DFT results

| Formula | Space group | Theory | Remark | ΔHf [eV per atom] |
|---|---|---|---|---|
| monoclinic C₇H₆N₂S₈ | C2, monoclinic | r²SCAN | doubtful: it includes the strain energy of another functional's geometry | 0.17 |
| rhombohedral Ta-Pt compound Ta₆Pt₇ | R3̄m, rhombohedral | LDA | doubtful: it includes the strain energy of another functional's geometry | -0.44 |